First-principles data

Task: estimate the PBEsol result for tetragonal InZnY2 [P4/mmm].
Answer: average DOS within approximately ±0.2 eV of the Fermi level 0.735 states/eV per atom, average Fermi velocity 3.158 10⁵ m/s, Hill-averaged shear modulus G_H 36.34 GPa, Young's modulus (Voigt–Reuss–Hill average) 92.29 GPa, elastic stiffness constant C11 93.73 GPa and elastic stiffness constant C12 50.50 GPa

Task: estimate the AM05 result for orthorhombic MoW3GeSi7 [Imm2].
Answer: average DOS within approximately ±0.4 eV of the Fermi level 0.136 states/eV per atom

Q: What does HSE06 give for hafnium substituting for niobium (next to 2 C and 4 N) in tetragonal Nb3TiC2N2 [I4/mmm] (on 1 of 12 sublattice sites)?
A: The substitutional energy is -1.30 eV.

Q: What does r²SCAN+SOC give for a neutral silver-site vacancy in cubic SnAuAg [F-43m] (supercell size: 24 atoms)?
A: The average DOS within approximately ±0.4 eV of the Fermi level is 0.389 states/eV per atom.

Task: estimate the PBEsol result for the (110) face of tetragonal ZnRh5W4 [P4/mmm] (thickness t = 7.8 Å).
Answer: work function Φ 4.81 eV

Task: estimate the optB86b-vdW result for osmium substituting for ruthenium in orthorhombic RuLa3 [Pnma] (on 1 of 8 sublattice sites).
Answer: average DOS within approximately ±0.4 eV of the Fermi level 1.176 states/eV per atom

Task: estimate the HSE06 result for the (100) face of monoclinic Ni8Co4Fe [C2/m] (thickness t = 11.6 Å) (remark: doubtful: the cells may be in different spin or electronic states, so their differences needn't come from the stated change).
Answer: net spin moment 1.32 μB per atom

Q: What does PBEsol give for cadmium substituting for tungsten in monoclinic WBaO4 [C2/c] (on 1 of 4 sublattice sites)?
A: The substitutional energy is 12.83 eV.

Task: estimate the r²SCAN+SOC result for the (100) face of monoclinic GaCuPt4 [C2/m] (thickness t = 11.0 Å).
Answer: average DOS within approximately ±0.2 eV of the Fermi level 0.664 states/eV per atom

Task: estimate the MACE-MPA-0 (machine-learned potential) result for cubic NiCu3Te4 [P-43m].
Answer: Hill-averaged shear modulus G_H 9.81 GPa, Young's modulus (Voigt–Reuss–Hill average) 24.92 GPa, elastic stiffness constant C11 27.88 GPa, elastic stiffness constant C12 13.09 GPa, elastic stiffness constant C44 11.86 GPa and Poisson's ratio from the Hill-averaged bulk and shear moduli 0.270

Q: What does r²SCAN give for neutral hydrogen in an interstitial position in triclinic Ga3BNAs3 [P1] (32-atom supercell, referenced to the pure elements)?
A: The ΔE_f is -0.07 eV.

Q: What does r²SCAN give for the (110) face of tetragonal IrFeTi2 [P4/mmm] (thickness t = 4.2 Å) (remark: doubtful)?
A: The calculated energy gap is 0.00 eV.